Simulation summary

According to DFT-PBEsol, rhombohedral Li₂YZr₂N₄ (R3̄m) has a bulk modulus K of 169 GPa.
At the r2SCAN+rVV10 level, tetragonal TlGa₅Te₈(301) (I4̄m2) shows an E_surf of 0.43 J m-2.